gas-phase reaction B(CF3)3 → B(CF3)2 + CF3
functional: r2SCAN-D4//PBE0-D3(BJ)
remark: not checked against measurements
DH_298 (bond dissociation enthalpy): 389.1 kJ mol⁻¹

gaseous Te(OH)(OMe)⁺, doublet, cation of: hydroxo(methoxo)tellurium
functional: ωB97X-D3(BJ)
ZPE: 1.496 eV
lowest harmonic vibrational wavenumber: 52 cm^-1
highest harmonic vibrational frequency: 3796 cm^-1